Simulation summary

r2SCAN run on monoclinic hafnia (P21/c), S incorporated on the O sublattice, net charge 0, oxygen site of coordination number 3, defect symmetry C1 finished: mean distance from S to 2 Hf neighbours (for the defect's S) = 2.365 Å, net spin moment = 0 μB